Calculated properties

Crystal	Case	Functional	Remark	E_ads before reaction (negative = bound) [eV]	Overall reaction energy, from the separated reactants to the product [eV]
otherwise H-covered Si(001)-2×1 with rebonded SB steps	reaction SiH2Cl2(g) → SiH2Cl* + Cl* (dissociative adsorption) at the two atoms of the upper terrace's last dimer (bare Si and bare Si), 4.73 nm² cell	HSE06-D3(BJ)//r²SCAN+rVV10 with a ωB97M-V cluster correction	not checked against measurements	-0.41	-2.42